{"formula": "charge-compensated La/Ge co-doped polar orthorhombic ZrO₂ (Pca2_1) with La on 6.25% and Ge on 3.12% of cation sites and vacancies on 1.56% of O sites", "case": "stress-free, one quasi-random Zr29La2GeO63 cell, single domain, axis 1 the long one and 3 along the polarization as counted from fluorite", "xc": "HSE06", "remark": "not checked against measurements; the polar phase is strongly distorted", "elastic constant C44 [GPa]": 52, "elastic constant C55 [GPa]": 50, "elastic constant C66 [GPa]": 75}
{"formula": "gadolinium-doped Hf₀.₅Zr₀.₅O₂ in the polar Pca2_1 phase, Gd on 6.25% of cation sites with compensating V_O on 1.56% of O sites", "case": "(111) film at -2% biaxial strain, one quasi-random Hf15Zr15Gd2O63 cell, single domain, axis 1 the long one and 3 along the polarization as counted from fluorite", "xc": "LDA", "remark": "not checked against measurements", "elastic constant C44 [GPa]": 86, "elastic constant C55 [GPa]": 88, "elastic constant C66 [GPa]": 126}
{"formula": "polar orthorhombic (Pca21) HfO2 with In on 12.5% of the cation sites and compensating vacancies on 3.12% of the O sites", "case": "stress-free, one quasi-random Hf28In4O62 cell, single domain, axis 1 the long one and 3 along the polarization as counted from fluorite", "xc": "HSE06", "remark": "not checked against measurements", "elastic constant C44 [GPa]": 84, "elastic constant C55 [GPa]": 68, "elastic constant C66 [GPa]": 106}
{"formula": "polar Pca2₁ phase of ZrO₂ with 12.5 cat.% In and 12.5 cat.% Nb", "case": "stress-free, one quasi-random Zr24In4Nb4O64 cell, single domain, axis 1 the long one and 3 along the polarization as counted from fluorite", "xc": "HSE06", "remark": "not checked against measurements", "elastic constant C44 [GPa]": 81, "elastic constant C55 [GPa]": 62, "elastic constant C66 [GPa]": 104}
{"formula": "polar orthorhombic (Pca21) ZrO2 with Sc on 6.25% of the cation sites and compensating vacancies on 1.56% of the O sites", "case": "(111) film at -3% biaxial strain, one quasi-random Zr30Sc2O63 cell, single domain, axis 1 the long one and 3 along the polarization as counted from fluorite", "xc": "r2SCAN", "remark": "not checked against measurements", "elastic constant C44 [GPa]": 81, "elastic constant C55 [GPa]": 85, "elastic constant C66 [GPa]": 119}
{"formula": "polar Pca2₁ phase of ZrO₂ with 12.5 cat.% Te", "case": "stress-free, one quasi-random Zr28Te4O64 cell, single domain, axis 1 the long one and 3 along the polarization as counted from fluorite", "xc": "r2SCAN", "remark": "not checked against measurements", "elastic constant C44 [GPa]": 85, "elastic constant C55 [GPa]": 83, "elastic constant C66 [GPa]": 103}
{"formula": "polar orthorhombic (Pca21) ZrO2 with Ti on 6.25% of the cation sites", "case": "(001) film at +2% biaxial strain, one quasi-random Zr30Ti2O64 cell, single domain, axis 1 the long one and 3 along the polarization as counted from fluorite", "xc": "r²SCAN+rVV10", "remark": "not checked against measurements", "elastic constant C44 [GPa]": 78, "elastic constant C55 [GPa]": 55, "elastic constant C66 [GPa]": 91}
{"formula": "charge-compensated Gd/Sc co-doped polar orthorhombic Hf₀.₅Zr₀.₅O₂ (Pca2_1) with Gd on 6.25% and Sc on 6.25% of cation sites and vacancies on 3.12% of O sites", "case": "stress-free, one quasi-random Hf14Zr14Gd2Sc2O62 cell, single domain, axis 1 the long one and 3 along the polarization as counted from fluorite", "xc": "r2SCAN", "remark": "not checked against measurements; the polar phase is strongly distorted", "elastic constant C44 [GPa]": 67, "elastic constant C55 [GPa]": 53, "elastic constant C66 [GPa]": 86}
{"formula": "polar Pca2₁ phase of HfO₂ with 12.5 cat.% Sc and 12.5 cat.% Ta", "case": "stress-free, one quasi-random Hf24Sc4Ta4O64 cell, single domain, axis 1 the long one and 3 along the polarization as counted from fluorite", "xc": "HSE06", "remark": "not checked against measurements", "elastic constant C44 [GPa]": 96, "elastic constant C55 [GPa]": 85, "elastic constant C66 [GPa]": 130}
{"formula": "substoichiometric polar Pca2_1 HfO₂ with uncompensated oxygen vacancies occupying 1.56% of the O sublattice", "case": "(111) film at -2% biaxial strain, Hf32O63 cell, single domain, axis 1 the long one and 3 along the polarization as counted from fluorite", "xc": "r²SCAN+rVV10", "remark": "not checked against measurements", "elastic constant C44 [GPa]": 102, "elastic constant C55 [GPa]": 110, "elastic constant C66 [GPa]": 153}
{"formula": "polar Pca2₁ phase of HfO₂ with 6.25 cat.% Si", "case": "stress-free, one quasi-random Hf30Si2O64 cell, single domain, axis 1 the long one and 3 along the polarization as counted from fluorite", "xc": "r²SCAN+rVV10", "remark": "not checked against measurements", "elastic constant C44 [GPa]": 88, "elastic constant C55 [GPa]": 50, "elastic constant C66 [GPa]": 107}
{"formula": "charge-compensated Gd/Ce co-doped polar orthorhombic Hf₀.₅Zr₀.₅O₂ (Pca2_1) with Gd on 6.25% and Ce on 3.12% of cation sites and vacancies on 1.56% of O sites", "case": "stress-free, one quasi-random Zr15Hf14Gd2CeO63 cell, single domain, axis 1 the long one and 3 along the polarization as counted from fluorite", "xc": "r²SCAN+rVV10", "remark": "not checked against measurements", "elastic constant C44 [GPa]": 84, "elastic constant C55 [GPa]": 80, "elastic constant C66 [GPa]": 112}
{"formula": "polar orthorhombic (Pca21) HfO2 with Sc on 6.25% of the cation sites and compensating vacancies on 1.56% of the O sites", "case": "(111) film at +1% biaxial strain, one quasi-random Hf30Sc2O63 cell, single domain, axis 1 the long one and 3 along the polarization as counted from fluorite", "xc": "PBEsol", "remark": "not checked against measurements", "elastic constant C44 [GPa]": 82, "elastic constant C55 [GPa]": 77, "elastic constant C66 [GPa]": 114}
{"formula": "magnesium-doped HfO₂ in the polar Pca2_1 phase, Mg on 3.12% of cation sites with compensating V_O on 1.56% of O sites", "case": "(111) film at 0% biaxial strain, one quasi-random Hf31MgO63 cell, single domain, axis 1 the long one and 3 along the polarization as counted from fluorite", "xc": "r²SCAN+rVV10", "remark": "not checked against measurements", "elastic constant C44 [GPa]": 92, "elastic constant C55 [GPa]": 90, "elastic constant C66 [GPa]": 129}
{"formula": "calcium-doped Hf₀.₅Zr₀.₅O₂ in the polar Pca2_1 phase, Ca on 6.25% of cation sites with compensating V_O on 3.12% of O sites", "case": "(111) film at -2% biaxial strain, one quasi-random Hf15Zr15Ca2O62 cell, single domain, axis 1 the long one and 3 along the polarization as counted from fluorite", "xc": "PBEsol", "remark": "not checked against measurements", "elastic constant C44 [GPa]": 81, "elastic constant C55 [GPa]": 73, "elastic constant C66 [GPa]": 105}
{"formula": "strontium-doped ZrO₂ in the polar Pca2_1 phase, Sr on 3.12% of cation sites with compensating V_O on 1.56% of O sites", "case": "(111) film at -2% biaxial strain, one quasi-random Zr31SrO63 cell, single domain, axis 1 the long one and 3 along the polarization as counted from fluorite", "xc": "r2SCAN", "remark": "not checked against measurements", "elastic constant C44 [GPa]": 85, "elastic constant C55 [GPa]": 84, "elastic constant C66 [GPa]": 117}
{"formula": "gallium-doped Hf₀.₅Zr₀.₅O₂ in the polar Pca2_1 phase, Ga on 6.25% of cation sites with compensating V_O on 1.56% of O sites", "case": "(111) film at 0% biaxial strain, one quasi-random Hf15Zr15Ga2O63 cell, single domain, axis 1 the long one and 3 along the polarization as counted from fluorite", "xc": "r2SCAN", "remark": "not checked against measurements", "elastic constant C44 [GPa]": 75, "elastic constant C55 [GPa]": 63, "elastic constant C66 [GPa]": 102}
{"formula": "Pca2_1 ZrO₂:Sn with 3.12% Sn on the cation sublattice and 3.12% uncompensated O vacancies on the O sublattice", "case": "stress-free, one quasi-random Zr31SnO62 cell, single domain, axis 1 the long one and 3 along the polarization as counted from fluorite", "xc": "r²SCAN+rVV10", "remark": "not checked against measurements", "elastic constant C44 [GPa]": 82, "elastic constant C55 [GPa]": 82, "elastic constant C66 [GPa]": 110}
{"formula": "dysprosium-doped Hf₀.₅Zr₀.₅O₂ in the polar Pca2_1 phase, Dy on 12.5% of cation sites with compensating V_O on 3.12% of O sites", "case": "stress-free, one quasi-random Hf14Zr14Dy4O62 cell, single domain, axis 1 the long one and 3 along the polarization as counted from fluorite", "xc": "r2SCAN", "remark": "not checked against measurements", "elastic constant C44 [GPa]": 74, "elastic constant C55 [GPa]": 58, "elastic constant C66 [GPa]": 97}
{"formula": "Al/F co-substituted polar orthorhombic HfO₂, Al at 6.25% of the cation sublattice and F at 3.12% of the anion sublattice", "case": "stress-free, one quasi-random Hf30Al2O62F2 cell, single domain, axis 1 the long one and 3 along the polarization as counted from fluorite", "xc": "PBEsol", "remark": "not checked against measurements", "elastic constant C44 [GPa]": 65, "elastic constant C55 [GPa]": 68, "elastic constant C66 [GPa]": 115}
{"formula": "lanthanum-doped ZrO₂ in the polar Pca2_1 phase, La on 12.5% of cation sites with compensating V_O on 3.12% of O sites", "case": "stress-free, one quasi-random Zr28La4O62 cell, single domain, axis 1 the long one and 3 along the polarization as counted from fluorite", "xc": "r²SCAN+rVV10", "remark": "not checked against measurements; the polar phase is strongly distorted", "elastic constant C44 [GPa]": 68, "elastic constant C55 [GPa]": 59, "elastic constant C66 [GPa]": 77}
{"formula": "Pca2₁ ZrO₂:N (3.12% anion-site substitution, 1.56% of O sites vacant for charge compensation)", "case": "stress-free, Zr32O61N2 cell, single domain, axis 1 the long one and 3 along the polarization as counted from fluorite", "xc": "r²SCAN+rVV10", "remark": "not checked against measurements", "elastic constant C44 [GPa]": 82, "elastic constant C55 [GPa]": 84, "elastic constant C66 [GPa]": 116}
{"formula": "polar Pca2₁ phase of ZrO₂ with 3.12 cat.% La and 3.12 cat.% Ta", "case": "stress-free, one quasi-random Zr30LaTaO64 cell, single domain, axis 1 the long one and 3 along the polarization as counted from fluorite", "xc": "r²SCAN+rVV10", "remark": "not checked against measurements", "elastic constant C44 [GPa]": 86, "elastic constant C55 [GPa]": 86, "elastic constant C66 [GPa]": 121}
{"formula": "charge-compensated Al/Ga co-doped polar orthorhombic Hf₀.₅Zr₀.₅O₂ (Pca2_1) with Al on 6.25% and Ga on 6.25% of cation sites and vacancies on 3.12% of O sites", "case": "stress-free, one quasi-random Hf14Zr14Al2Ga2O62 cell, single domain, axis 1 the long one and 3 along the polarization as counted from fluorite", "xc": "PBEsol", "remark": "not checked against measurements; the polar phase is strongly distorted", "elastic constant C44 [GPa]": 62, "elastic constant C55 [GPa]": 50, "elastic constant C66 [GPa]": 75}